First-principles data

Task: estimate the DFT (r2SCAN) result for the (11-20) surface of HgAsP in R3m (3.5 Å film).
Answer: DOS within ~0.2 eV of EF 0.389 states/eV per atom

Task: estimate the DFT (r2SCAN) result for AgCuAsO4 in I-4.
Answer: lattice parameter a 5.667 Å and cell length c 5.893 Å

Q: What does WC give for Cr1 Mo1(001) in Fd-3m (12.0 Å thick film) (remark: doubtful)?
A: The maximum site-projected spin moment is 3.200 μ_B.

Task: estimate the PET-MAD-S 1.6 (machine-learned potential) result for Ir1 Sb1 Te1(001) in P213 (9.6 Å thick film).
Answer: surface energy 1.08 J m⁻²

Task: estimate the PBEsol+DMFT result for Cl3 Cr2 F2 I3 Tl4 in C2.
Answer: calculated electronic band gap 2.09 eV

Task: estimate the DFT (r2SCAN) result for a neutral Zr-site vacancy (8-fold site) in S1 Sn3 Zr5 in P63/mcm (pure-element reservoirs, 36-atom supercell).
Answer: ΔEf 2.70 eV

Q: What does r2SCAN+D3(BJ) give for a nanosheet of Sc2Se3 (scandium(III) selenide) in R-3m (layer number N = 1)?
A: The calculated smallest valence-to-conduction band gap at the same k-point is 2.285 eV.
Measurements on bulk Sc2Se3 (Fddd) find a band gap of 2.13 eV.

Task: estimate the PBEsol+DMFT result for Fe1 Ge1 Rh2(100) in I4/mmm (5.9 Å thick film).
Answer: largest long-lived d-shell local moment in the paramagnetic state 2.933 μ_B and max. instantaneous d moment 3.044 μ_B

Q: What does DFT (r2SCAN) give for Ca1 La3 Pt2 in Pmc21 (remark: without LO-TO splitting)?
A: The ω_max(Γ) is 178 cm⁻¹.

Task: estimate the hybrid DFT (HSE06) result for Ag4 Cu1 La5(110) in P4/mmm (5.2 Å thick film).
Answer: calculated electronic band gap 0.00 eV

Q: What does TASK give for La substituting for Ba (14-fold site) in Ba5P4 in Cmce (1 in 20)?
A: The total spin magnetic moment of the cell is 1 μ_B and the maximum site-projected spin moment is 0.146 μ_B.

Q: What does DFT (PBEsol) give for Br6 In1 Sn1 Y1(11-20) in P312 (7.4 Å thick film)?
A: The surface energy is 0.17 J m⁻².

Q: What does DFT (LDA) give for L12 Cu3Zn(111) (8.4 Å thick film)?
A: The vacuum work function is 5.09 eV.

Task: estimate the PBEsol+D3(BJ) result for Hg2 Se1 Te1(110) in Pmn21 (12.0 Å thick film).
Answer: calculated smallest valence-to-conduction band gap at the same k-point 1.063 eV

Task: estimate the DFT (r2SCAN) result for the (10-10) surface of PdNi5 in P-62m (11.3 Å film).
Answer: net magnetization 0.69 μ_B/atom

Q: What does hybrid DFT (HSE06) give for In-site Al (site 2 of 4) in Ga3 In4 P3 Sb4 in P1 (1/8 substitution) (remark: doubtful: it includes the strain energy of another functional's geometry)?
A: The substitutional energy is -0.30 eV.